6H-CdI₂ [P3̄m1], 2D sheet, 2 ML / PET-OMat-S+D3(BJ) (machine-learned potential) / cleavage energy 0.2 J/m²
SnGeSb₄Te₈ [Cm], 2D sheet, 2 ML / PBE+D3 / cleavage energy 0.5 J/m²